transition-state theory on rev-vdW-DF2//r2SCAN+rVV10 run on pristine W(110), reaction [C4H9S]* + HfCl4 → Cl* + [C4H9S]HfCl3* at a full inhibitor layer of butanethiol (bound by BuSH → C4H9S* + ½ H2; 6.1 per nm²), less one molecule per cell,, 1.48 nm² slab cell, gas phase at 10 Pa (remark: not checked against measurements; from a constrained structure, not a true saddle; the reference layer relaxed to a lower form; the top may be a constrained point on the way into the layer; with estimated vibrations) finished: Arrhenius activation energy referenced to the adsorbed state at 250 °C = 0.75 eV, log10[k(250 °C)/s⁻¹] for the adsorbed precursor state reacting = 4.4, log10 of the backward rate constant (s⁻¹) at 250 °C = 0.6, base-10 logarithm of the per-site forward rate in s⁻¹ at 250 °C, assuming no reverse reaction = -5.5
transition-state theory on optB88-vdW//r2SCAN+rVV10 run on clean (100) surface of TiN, reaction [C8H18O3P]* + Mo(CO)6 → [C8H18O3P]Mo(CO)5* + CO at a full inhibitor layer of octylphosphonic acid (bound by OctPO3H2 → PC8H18O3* + ½ H2; 5.0 per nm²), 1.78 nm² slab cell, gas phase at 10 Pa (remark: not checked against measurements; from a constrained structure, not a true saddle; with estimated vibrations) finished: Arrhenius activation energy referenced to the adsorbed state at 250 °C = 3.90 eV, log10[k(250 °C)/s⁻¹] for the adsorbed precursor state reacting = -27.0, log10 of the reactive sticking probability at 250 °C = -38.9